Simulation summary

isolated Mo atom on a suspended pristine 1T-SnS2 monolayer
functional: r2SCAN+rVV10
remark: not checked against measurements; a trap on the path costs more to leave; assumes that the spin changes freely
barrier to pass through the sheet from where it lands: 1.50 eV

α-quartz SiO2 (space group P3221), Hf on Si's site next to interstitial O, charge 0, atom: Hf with 5 O at 1.92 to 2.14 Å, part of the defect
functional: PBEsol ΔSCF on r2SCAN geometries
remark: such values missed their lab check, which had only other elements; the frozen core may make Hf's shifts 10 to 20% too large
core-level Hf 4f binding-energy shift (relative to Hf on Si's site at charge 0): 0.11 eV

phosphorus-substituted Al0.75Sc0.25N in the wurtzite structure at an anion-site concentration of 2.08%, single-domain, fully relaxed Al36Sc12PN47 supercell, one special quasi-random structure
functional: DFT-PBEsol
remark: the same calculation in r2SCAN+rVV10 missed its lab check
piezoelectric constant d33: 17.1 pm/V
piezoelectric constant d31: -6.3 pm/V
piezoelectric constant d15: -2.7 pm/V
piezoelectric constant d33,f of a clamped film (along c): 10.27 pm/V

polar orthorhombic (Pca21) ZrO2 with Mg on 3.12% of the cation sites and compensating vacancies on 1.56% of the O sites, (111) film at -3% biaxial strain, one quasi-random Zr31MgO63 cell, uniform polarization reversal with oxygen crossing the cation planes, through Pbcm
functional: HSE06 on r2SCAN+rVV10 geometries
computed band gap (at the transition state): 4.98 eV

missing O atom near the interface of amorphous Al2O3 with amorphous InGaZnO4, at a depth of 5.1 Å in amorphous InGaZnO4 from interface 2, with 2 In and 2 Zn nearest neighbors
functional: DFT-HSE06
remark: one site in one model
net spin moment (charge state 0): 0.00 μB
shortest distance across the vacancy, Zn-In (charge state 0): 2.68 Å

unfunctionalized Cu2O(111), ordered monolayer of the carboxylic acid C13H26O2 (R-COOH → RCOO* + H*, R = dodecyl, H* on a surface anion)
functional: r2SCAN+rVV10 on rev-vdW-DF2 geometries
remark: this kind of calculation missed its lab check; a non-stoichiometric surface may be more stable; at one density or more, not every molecule is bonded to the surface; at one density or more, protons moved, so the layer isn't quite the equation's product; at one density or more, includes a rearrangement of the surface
packing density with the lowest energy per molecule (out of 3.23 and 4.84): 3.23 molecules/nm²

isolated system of one neutral lithium atom and one neutral molybdenum atom, most stable electronic state found
functional: scalar-relativistic r2SCAN
highest occupied orbital energy (1.4 Å apart): -3.60 eV
highest occupied orbital energy (1.5 Å apart): -3.40 eV
highest occupied orbital energy (1.6 Å apart): -3.06 eV
highest occupied orbital energy (1.8 Å apart): -3.62 eV
highest occupied orbital energy (2 Å apart): -3.54 eV
highest occupied orbital energy (2.2 Å apart): -3.51 eV

RhH(PF3)2* + H* → Rh(PF3)2* + H2* step on the (111) surface of Rh
functional: harmonic transition-state theory on rev-vdW-DF2
remark: this method missed its lab check on barriers; a bond is so stretched that an adsorbate may be little more than its pieces; a ligand is bound by another atom than usual; the barrier may be far too high, as the path may not begin at the reactant's lowest pose; no saddle was found on the path
log10 of the forward rate constant in s⁻¹ (200 °C, per site at unit coverages): 5.4
log10 of the forward rate constant in s⁻¹ (300 °C, per site at unit coverages): 7.6
log10 of the forward rate constant in s⁻¹ (400 °C, per site at unit coverages): 9.2